DFT results

GGA-PBEsol predicts that Ti-substituted Pca2₁ ZrO2, 9.38% of cation sites (all stresses relaxed to zero, one SQS model Zr29Ti3O64, homogeneous (not domain-wall) switching with polar and spacer layers swapped) (remark: not checked against measurements; another path to the same state is lower) has a ΔE_sw (switching barrier) of 72.7 meV per formula unit. r²SCAN gives Ga-site As at the (0001) ESF in GaN [#186] (q = 0) a QTAIM charge of As in the site adjacent to the fault plane of 1.31 e, a shortest interatomic distance from As at the site adjacent to the fault plane (closest site) of 2.005 Å, a Q_Bader(As), far from the fault of 1.35 e, an As nearest-neighbour distance far from the fault plane of 1.947 Å and a relaxation volume far from the fault of 6.3 Å3. r²SCAN predicts that an O atom (bonded to 3 Ga; 2.95 Å from the defect) at an O vacancy holding two H (charge 0; as two H on metals; the missing O was bonded to 3 Ga; nearest metals Ga at 2.0 Å, Ga at 2.0 Å, Ga at 2.5 Å, Ga at 3.2 Å and Ga at 3.6 Å) in a-InGaO (In:Ga = 1:5) (remark: such values missed their lab check; a learned potential made the glass) has a C_Q(¹⁷O) of 4.60 MHz and an electric field gradient asymmetry parameter of 0.75. ωB97X-D3(BJ) gives gaseous ReS2 (name: rhenium disulfide) a Re(center)–S(ligand) distance of 2.087 Å and a S-Re-S bond angle of 129 deg. rev-vdW-DF2 gives one As atom replacing one Si atom 1.5 Å under the Si-terminated (111) face of CoSi2 (remark: this method missed its lab check on pure metals; the thin clean slab is slightly more stable with its upper planes slid) a substitution energy E_sub with AsH3 gas minus 3/2 H2 as the As reservoir and solid Si as the Si reservoir of -0.10 eV and a segregation energy ΔE_seg referenced to a like site 6.1 Å beneath the surface (negative values favour this site) of -0.05 eV. harmonic transition-state theory on optB88-vdW//rev-vdW-DF2 predicts that the Ti(NH)I4 + H → Ti(NH)I3 + HI reaction with all species adsorbed on N/Ti-terminated TiN(100) (remark: the same calculation in rev-vdW-DF2 missed its lab check on barriers; the barrier may be too low, as DFT didn't follow the whole path) has a log10 k_fwd (s⁻¹ per site, unit coverages) at 200 °C of -0.6, a log10 k_fwd (s⁻¹ per site, unit coverages) at 300 °C of 1.8, a log10 k_fwd (s⁻¹ per site, unit coverages) at 400 °C of 3.5 and a log10 of the reverse rate constant in s⁻¹ at 300 °C, per site at unit coverages of 3.4. transition-state theory on CCSD(T)//PBE0-D3(BJ) predicts that the gas-phase reaction Sb(NEtMe)3 + NH3 → Sb(NH2)(NEtMe)2 + HNEtMe (remark: not checked against measurements; the barrier from the reactants' complex may be much higher) has a log10 of the reaction frequency per molecule (s⁻¹) in 100 Pa of co-reactant at 200 °C of -7.0, a log10 of the reaction frequency per molecule (s⁻¹) in 100 Pa of co-reactant at 300 °C of -5.4 and a log10 of the reaction frequency per molecule (s⁻¹) in 100 Pa of co-reactant at 400 °C of -4.3. ωB97M-V//ωB97X-D3(BJ) predicts that gas-phase dissociative attachment (e + AuCl(C2H4) → Cl + Au(C2H4)⁻, anion made up of weakly associated fragments) (remark: not checked against measurements; unsure, as CCSD(T) disagrees) has a thermochemical reaction threshold ΔE(0 K) of 2.91 eV. ωB97M(2)//PBE0-D3(BJ) predicts that the gas-phase reaction Hf(MeCp)Et3 → Hf(MeCp)Et2 + Et (remark: not checked against measurements) has a ΔH_diss(298 K) of the bond of 308.0 kJ/mol. RPBE//rev-vdW-DF2 gives the AlH(CH3)2 + ScBr3 → AlH(CH3)2Br + ScBr2 reaction with all species adsorbed on Al/Sc-terminated Al3Sc(111) (remark: the saddle is only one stage's, and another may be higher; DFT didn't follow the whole path) an activation energy relative to the separately adsorbed reactants of 0.84 eV. G0W0 from r2SCAN + r2SCAN relaxation energies gives Pd on Si's site in Si2ON2 [Cmc21] (remark: less sure for a partly filled d or f shell; the host's gap may be too narrow; not converged with the cell's size; not checked against measurements) a charge-state transition level (-1/0) referenced to the VBM of 2.38 eV and a charge-state transition level (-2/-1) referenced to the VBM of 4.38 eV. r²SCAN predicts that Ni at a Σ = 19 (116)[1-10] symmetric tilt GB in body-centred cubic Mo (on a Mo site at a distance of 0.9 Å from the grain boundary plane, 1 solute atom per 0.61 nm² of boundary) (remark: this method missed its lab check) has a segregation energy relative to a substitutional site in bulk Mo (negative = favorable segregation) of -1.58 eV. LAK on r2SCAN geometries predicts that an O atom (neighbours Ga at 1.83 Å (which has 4 O), Zn at 1.96 Å (5 O), In at 2.04 Å (4 O); 2.84 Å from the defect) at an O vacancy (charge +1; the missing O was bonded to 2 In, 1 Ga and 1 Zn; nearest metals In at 2.0 Å, In at 2.0 Å, Ga at 2.2 Å, Zn at 2.5 Å and Zn at 3.6 Å) in amorphous multicomponent oxide with In, Ga and Zn cations in a mole ratio of 1:3:2 (remark: a learned potential made the glass; this form is never the stable one in HSE06) has a s-projected atomic spin population (PAW sphere) of 0.007 electrons and an α minus β p-electron population in the atom's PAW sphere of 0.060 electrons. r2SCAN+rVV10 gives NiCp2 adsorbed on amorphous HfO2 with 6.7 OH per nm² (coverage 0.84 per nm², intact) (remark: not checked against measurements; one small patch, and a learned potential made the glass) an adsorption energy, defined as E(adsorbate/surface) − E(surface) − E(free adsorbate) of -1.03 eV. scalar-relativistic r2SCAN gives a pair of neutral Y and Sb atoms in vacuum (lowest-energy electronic solution found, vs. two non-interacting atoms) (remark: not checked against measurements) an energy relative to the separated atoms at R = 0.7 Å of 995.8 eV, an energy relative to the separated atoms at R = 0.8 Å of 597.6 eV, an energy relative to the separated atoms at R = 0.9 Å of 372.6 eV, an energy relative to the separated atoms at R = 1 Å of 242.6 eV, an energy relative to the separated atoms at R = 1.1 Å of 163.1 eV and an energy relative to the separated atoms at R = 1.2 Å of 111.4 eV. PBEsol (partly with r2SCAN force constants) + T-matrix and Boltzmann transport gives Ta on In's site in zinc-blende InP [F-43m] (charge +2, no free-carrier scattering, 1e20 defects/cm³) (remark: the same calculation in r2SCAN missed its lab check on dopants that give free carriers; the defect's scattering is probably a little low; from a small supercell, whose images affect the defect strongly) a mean defect scattering rate of 0.5 THz phonons of 0.10 ns⁻¹, a mean defect scattering rate of 1 THz phonons of 3.4 ns⁻¹, a mean defect scattering rate of 1.5 THz phonons of 46 ns⁻¹, a mean defect scattering rate of 2 THz phonons of 65 ns⁻¹ and a mean defect scattering rate of 3 THz phonons of 33 ns⁻¹. ωB97M-V//ωB97X-D3(BJ) gives the gas-phase ion-pair formation e⁻ + ZnMe(OAc) → Zn(OAc)⁺ + CH3⁻ + e⁻ (remark: not checked against measurements) a thermochemical reaction threshold ΔE(0 K) of 11.06 eV. r2SCAN+rVV10 predicts that layered hexagonal ZnO alloyed with Ca (25% of the cation sublattice), flat layers imposed (fully relaxed, single Zn36Ca12O48 SQS) has an average volume per cation of 24.62 Å3 and a c/a of 1.289. LAK on r2SCAN geometries gives a Zn atom (bonded to 3 O; 3.46 Å from the defect) at interstitial H (charge -1; as H on metal; nearest metals In at 1.7 Å, Zn at 3.0 Å, Ga at 3.2 Å, Zn at 3.4 Å and Zn at 3.5 Å) in melt-quenched amorphous InGaZnO4 (quench rate 270 K/ps) (remark: such values missed their lab check; a learned potential made the glass; usually not the lowest form at this charge) a ⁶⁷Zn NQCC (C_Q) of 56.7 MHz. B2GP-PLYP-D3(BJ)//ωB97X-D3(BJ) gives the gas-phase dissociative electron attachment e⁻ + Ta(NEt)F3 → TaF3⁻ + NEt (remark: not checked against measurements) a thermochemical reaction threshold ΔE(0 K) of 5.30 eV. rev-vdW-DF2 gives the Cu_n cluster (n = 5) adsorbed on a 1T-phase HfS2 monolayer (minimum-energy configuration found, non-reacted with the surface) (remark: the same calculation in r2SCAN+rVV10 missed its lab check) an energy released per atom when isolated adatoms aggregate into the cluster (positive if exothermic) of -0.18 eV, a single-atom removal energy, referenced to an isolated adatom on the surface of -0.21 eV, a formation energy per atom with respect to bulk metal of 1.20 eV, an E_b = (E_slab + n E_atom − E_cluster/slab)/n of 2.40 eV and a fragmentation energy into adsorbed clusters of 3 and 2 atoms of 0.47 eV. optB88-vdW//rev-vdW-DF2 gives SiH3OCH(CH3)2* → CH3CH(CH3)O* + SiH3* on Si-terminated C54-TiSi2(111) (remark: not checked against measurements) a reaction energy E_rxn, non-interacting separate adsorbates of -0.11 eV. RPBE gives WSi2 [#139] (C11b crystal, stretched in the [110] direction, cell otherwise free to relax) (remark: the same calculation in r2SCAN missed its lab check; in r2SCAN an instability sets in before the peak) a tensile σ_ideal (first true-stress peak) of 39.2 GPa. B2GP-PLYP-D3(BJ)//ωB97X-D3(BJ) gives the gas-phase dissociative electron attachment e⁻ + YH(OMe)2 → YH(OMe) + OCH3⁻ (remark: not checked against measurements) a thermochemical reaction threshold ΔE(0 K) of 3.46 eV. RPBE ΔSCF on r2SCAN+rVV10 geometries gives a Cl atom (bonded to 3 Ta of the surface; Cl-surface Ta 2.52 to 2.63 Å; one of 2 alike) of reacted AlCl3 (split into Al (on Ta) and 3 × Cl (on Ta)) on clean Ta(110) surface (adsorbed at a surface density of 0.81 × 10¹⁴ per cm²) (remark: its lab check passed, but had no case like this; other products may be lower) an E_B(Cl 2p3/2) (E_F = 0, calibrated to one experimental line) of 199.55 eV. r2SCAN on r2SCAN+rVV10 geometries gives an O atom (bonded to Ru; accepting an H bond from O; one of 2 alike) of intact adsorbed RuO4 on hydroxylated monoclinic ZrO2(-111), with 4.5 bridging OH per nm² (coverage 0.75 per nm²) (remark: a bond of the surface opens) a Bader atomic charge q(O) in the electronic ground state of -0.61 e and an initial-state O 1s CLS range over like atoms (max − min) of 0.21 eV. ωB97M-V predicts that the gas-phase reaction BMe2(iBu) → BHMe2 + Me2C=CH2 (remark: this method missed its lab check) has a one-step enthalpic barrier at 298 K of 119.0 kJ/mol, a one-step free-energy barrier, ΔG‡, at T = 298 K and p = 1 bar of 127 kJ/mol, a one-step free-energy barrier, ΔG‡, at T = 500 K and p = 1 bar of 131 kJ/mol, a one-step free-energy barrier, ΔG‡, at T = 700 K and p = 1 bar of 135 kJ/mol and a Δ‡S (one step, 298 K, 1 bar) of -28 J/(mol K). HSE06 at r2SCAN's lattice gives an interstitial hydrogen atom complexed with palladium on a lattice site in Si (C1-symmetric defect with net charge 0) a H–Pd bond length at the defect (64-site supercell, single k-point) of 1.668 Å. RPBE + harmonic transition-state theory on rescaled r2SCAN geometries and vibrations predicts that interstitial carbon diffusion in RuSi [#221] (CH4 and H2 partial pressures of 1 bar each, dilute-solution approximation, compound formation neglected) (remark: not checked against measurements) has a base-10 logarithm of the permeability in atoms per meter per second at 100 °C of -49.8, a base-10 logarithm of the permeability in atoms per meter per second at 400 °C of -15.1 and a base-10 logarithm of the permeability in atoms per meter per second at 800 °C of 1.2. PBEsol + a Boltzmann size-effect model gives ε-Ti2N [P42/mnm] (averaged over orientations, single crystal with fully diffuse surfaces) (remark: not checked against measurements; its bulk resistivity comes from a calculation that missed its lab check) a thin-film resistivity at 295 K and 5 nm thickness of 40.1 uOhm cm, a thin-film resistivity at 295 K and 10 nm thickness of 32.2 uOhm cm, a thin-film resistivity at 295 K and 20 nm thickness of 28.2 uOhm cm and a thin-film resistivity at 295 K and 50 nm thickness of 26.0 uOhm cm. PBE0-D3(BJ)/SMD//B3LYP-D4 predicts that aqueous-phase rupture of the Si–O linkage by HF in aluminum silicate modeled as the cluster Si(OH)3-OAl(OH)2(H2O) (explicit solvation by 3 further H2O, 1 mol dm⁻³ etchant, by an associative mechanism) (remark: this method missed its lab check; the metal has fewer neighbors than in many solids, so may react far more easily than its film; the metal may hold too few waters; forms with a further bridge, which can be much lower, were left out) has a ΔG‡ at 25 °C (maximum rise in G from the reactants or any prior minimum) of 63.4 kJ/mol and a log10 of the reaction rate per bond in 1/s from the Eyring equation at 25 °C with 1 M etchant of 1.7. HISS gives a hafnium dopant on an aluminum site in sapphire (Al2O3) (total magnetization (μB): 1 for q = 0, 0 for q = -1) an offset ΔQ of the potential energy curve minima for charge states 0 and -1 of 5.36 amu^½ Å and a largest single-atom relaxation between charge states 0 and -1 of 0.92 Å.